HSEsol predicts that HfVS4 (Pc) has a maximum site-projected spin moment of 1.462 μ_B.